rhombohedral Sb (R-3m) was studied in PBE (remark: doubtful: it includes the strain energy of another functional's geometry), where its energy difference ΔE with respect to the Pm-3m phase equals -70.26 meV atom⁻¹. hexagonal WO3 (P6/mmm) was studied in PBEsol, where its energy difference ΔE with respect to the Pm-3m phase equals 0.16 meV atom⁻¹.